DFT results

Within PBE, trigonal PbMg₂Se₃ (P-3m1, No. 164) (remark: without LO-TO splitting) is found to have a top zone-centre optical mode of 286 cm-1.